Calculated properties

Ca₃La₄, (101)-cut slab, film thickness ~11 Å, {771}-oriented with respect to the parent cubic axes, Li in place of the outermost Ca; PBEsol; electron work function 2.95 eV
NiAl₂O₄ (I4₁/amd), Ru_Al center, sublattice concentration 1/8; PBEsol; substitutional energy 5.73 eV